First-principles data

The bound Cl–vacancy pair, with the vacancy on the Al site, in hexagonal vanadium aluminum carbide (V2AlC) (P63/mmc, hexagonal) (Cl adjacent to 3 V) was studied in r2SCAN, where its nearest Cl–V separation equals 2.30 angstrom and its Cl offset from the closest perfect-lattice Al position (a vacancy) equals 0.56 angstrom.